Q: What does rev-vdW-DF2//r2SCAN+rVV10 give for the reaction Zr(NMe2)2* + F* + Ga(NMe2)3(g) → Zr(NMe2)3* + GaF(NMe2)2(g) at a top Zr atom (originally bonded to 6 F) on β-ZrF4 (-111) surface (A = 1.80 nm² per surface cell) (remark: not checked against measurements; a state may be metastable)?
A: The energy of reaction for ligand uptake is 0.59 eV.

Q: What does rev-vdW-DF2//r2SCAN+rVV10 give for the reaction Al* + F* + HCOOH(g) → Al(HCOO)* + HF(g) at a top Al atom (originally bonded to 3 F and 3 O) on fluorinated α-phase Al2O3(0001) with 10.2 F per square nanometre (rebuilt surface geometry, in-plane cell area 1.37 nm²) (remark: not checked against measurements; the surface has many rebuilt forms, and lower ones may exist)?
A: The energy of reaction for ligand uptake is -1.01 eV.